{"formula": "a-InGaZnO4 (cooling rate 270 K/ps)", "case": "O atom (bonded to 1 In, 1 Ga and 1 Zn; 3.67 Å from the defect) at interstitial H (charge -1; as a hydroxyl; nearest metals Ga at 2.4 Å, In at 2.5 Å, Zn at 2.5 Å, In at 2.8 Å and In at 2.8 Å)", "xc": "r2SCAN", "remark": "such values missed their lab check; a learned potential made the glass; metals trap two of the electrons, and in HSE06 such forms are almost never as stable as charge +1; includes a lasting rearrangement of the glass", "¹⁷O NMR quadrupolar coupling parameter C_Q [MHz]": 5.68, "EFG asymmetry parameter η": 0.30}